DFT results

Q: What does DFT-r2SCAN give for Sr₈CuAu₂ (C2/m)?
A: The 3d-projected electron count per Cu site in the occupied bands is 9.9, the occupied Cu 3d band center relative to the Fermi level is -3.17 eV, the 5d-projected electron count per Au site in the occupied bands is 9.9 and the occupied Au 5d band center relative to the Fermi level is -4.83 eV.

Q: What does r2SCAN+rVV10 give for P4O6S4 (I-4c2)?
A: The 3p-projected electron count per P site in the occupied bands is 1.5, the occupied P 3p band center relative to the valence band maximum is -6.85 eV, the 2p-projected electron count per O site in the occupied bands is 4.8, the occupied O 2p band center relative to the valence band maximum is -5.57 eV, the 3p-projected electron count per S site in the occupied bands is 4.4 and the occupied S 3p band center relative to the valence band maximum is -1.47 eV.

Task: estimate the DFT-r2SCAN result for Hf₃Ir₂Ga₃ (P6̄2m).
Answer: 5d-projected electron count per Hf site in the occupied bands 3.0, occupied Hf 5d band center relative to the Fermi level -3.12 eV, 5d-projected electron count per Ir site in the occupied bands 7.9, occupied Ir 5d band center relative to the Fermi level -3.54 eV, 4s-projected electron count per Ga site in the occupied bands 1.1 and occupied Ga 4s band center relative to the Fermi level -6.65 eV

Task: estimate the r2SCAN+rVV10 result for C6H10O3 (C2/c).
Answer: 2p-projected electron count per C site in the occupied bands 2.8, occupied C 2p band center relative to the valence band maximum -3.96 eV, 1s-projected electron count per H site in the occupied bands 0.7, occupied H 1s band center relative to the valence band maximum -4.61 eV, 2p-projected electron count per O site in the occupied bands 4.7 and occupied O 2p band center relative to the valence band maximum -3.51 eV

Q: What does r2SCAN+U+rVV10 give for MnSnOCl₂ (Cmcm)?
A: The 2p-projected electron count per O site in the occupied bands is 5.1, the occupied O 2p band center relative to the valence band maximum is -2.98 eV, the 3p-projected electron count per Cl site in the occupied bands is 5.5 and the occupied Cl 3p band center relative to the valence band maximum is -3.57 eV.

Q: What does DFT-r2SCAN give for NaLaTc₂O₈ (I4̄)?
A: The 2p-projected electron count per O site in the occupied bands is 4.7 and the occupied O 2p band center relative to the valence band maximum is -4.72 eV.

Task: estimate the DFT-r2SCAN result for Sc₆PdSb₂ (P6̄2m).
Answer: 5p-projected electron count per Sb site in the occupied bands 4.0 and occupied Sb 5p band center relative to the Fermi level -3.45 eV

Q: What does r2SCAN+rVV10 give for C₇H₁₂Cl₂O (P1̄)?
A: The 2p-projected electron count per C site in the occupied bands is 2.9, the occupied C 2p band center relative to the valence band maximum is -4.59 eV, the 1s-projected electron count per H site in the occupied bands is 0.7, the occupied H 1s band center relative to the valence band maximum is -4.81 eV, the 2p-projected electron count per O site in the occupied bands is 4.6 and the occupied O 2p band center relative to the valence band maximum is -3.28 eV.

Task: estimate the r2SCAN+U result for Sr₂NiTeO₆ (Fm3̄m).
Answer: 3d-projected electron count per Ni site in the occupied bands 8.2, occupied Ni 3d band center relative to the valence band maximum -2.58 eV, 5s-projected electron count per Te site in the occupied bands 0.6, occupied Te 5s band center relative to the valence band maximum -9.45 eV, 5p-projected electron count per Te site in the occupied bands 1.2 and occupied Te 5p band center relative to the valence band maximum -5.54 eV

Task: estimate the DFT-r2SCAN result for MnCoIrSn (F-43m).
Answer: 5s-projected electron count per Sn site in the occupied bands 1.4, occupied Sn 5s band center relative to the Fermi level -8.92 eV, 5p-projected electron count per Sn site in the occupied bands 3.1 and occupied Sn 5p band center relative to the Fermi level -4.44 eV

Task: estimate the r2SCAN+U result for Cs₄Pb₃PuBr₁₂ (C2/m).
Answer: 6d-projected electron count per Pu site in the occupied bands 1.1, occupied Pu 6d band center relative to the Fermi level -5.23 eV, 5f-projected electron count per Pu site in the occupied bands 6.0, occupied Pu 5f band center relative to the Fermi level -0.53 eV, 4p-projected electron count per Br site in the occupied bands 5.5 and occupied Br 4p band center relative to the Fermi level -4.80 eV

Q: What does DFT-r2SCAN give for RbLiBi₂Mo₄O₁₆ (C2/c)?
A: The 4d-projected electron count per Mo site in the occupied bands is 3.4, the occupied Mo 4d band center relative to the valence band maximum is -4.04 eV, the 2p-projected electron count per O site in the occupied bands is 4.8 and the occupied O 2p band center relative to the valence band maximum is -2.40 eV.